Calculated properties

Mn₄InCo₇Si₄ in Immm, short dopant–dopant distance | r2SCAN+rVV10 (remark: doubtful) | E(pair) − E(isolated defects) -0.836 eV
Mg4IrZn in I4/m, Ag substituting for Ir, 1 in 10 | rev-vdW-DF2 | mean density of states in a window of roughly ±0.4 eV centred on E_F 0.421 states/eV per atom
TlCdBr₃(010) surface in Pnma, 4.1 Å thick layer | HSE06 hybrid DFT | calculated lowest direct bandgap 4.732 eV
Sc₃PdGe₃(100) surface in C2/m, 9.5 Å thick layer | DFT (PBEsol) | specific surface energy 1.6 J m-2
CaMnOS in Cmc2₁ | HISS (remark: not the ground state) | magnetic moment per atom 1.2 μB/atom
A-type Y2O3 in P-3m1, (10-11) surface, 22.1 Å film | optB86b-vdW | ionisation energy 2.2 eV
V₂RhC(11-20) surface in R3m, 7.1 Å thick layer | MACE-MPA-0 (machine-learned potential) | specific surface energy 2.8 J m-2
Cu₃InTiSe₄ in P-43m | r2SCAN meta-GGA | mean atomic volume 24 Å³/atom
sanmartinite (zinc tungstate), scandium dopant on a zinc site, 1 in every 4 substituted | optB88-vdW | net spin magnetic moment per cell 0.988 μB | maximum local spin moment 0.490 μB
RhNiAl₂(110) surface in Fm-3m, 8.3 Å thick layer | DFT (PBEsol) | workfunction 4.9 eV
La₆RhCo₂(10-10) surface in P-31m, 12.1 Å thick layer | HSE06 hybrid DFT | workfunction 2.7 eV
ScZrN₂(11-20) surface in R-3m, 9.6 Å thick layer | HSE06 hybrid DFT | workfunction 2.2 eV